Simulation summary

According to r2SCAN on r2SCAN+rVV10 geometries, the adsorbed product of the step O-AlMe(OiPr)* + H2O2 → O-Al(OMe)(OiPr)* + H2O (earlier: AlMe2(OiPr) monomer binds at O-H and loses Me as CH4) on hydroxylated α-Al₂O₃(0001) slab carrying 15.3 bridging OH groups per square nanometer of surface (coverage = 0.73/nm2) (remark: the product may have lower forms) has a vacuum-level shift upon adsorption (vs. the adsorbate-free surface) of 0.66 eV.